At the PBEsol level, Ti2NbCN2(001) [I4/mmm, no. 139] (film 12.8 angstroms in thickness) shows a workfunction of 3.14 eV.
At the optPBE-vdW level, a (100) film of Zr2ZnIn (about 11 Å thick ({110} on the underlying tetragonal axes)) shows a workfunction of 4.01 eV.
At the HSE06 level, SrLa4Ag5(110) [P4/mmm, no. 123] (film 5.3 angstroms in thickness) (remark: doubtful: the cells may differ in a second way, such as a distortion that only some of them made, so their differences needn't come from the stated change) shows a workfunction of 2.72 eV.
According to r2SCAN, RuGeSi(001) [P4/nmm, no. 129] (film 21.5 angstroms in thickness) has a workfunction of 4.82 eV.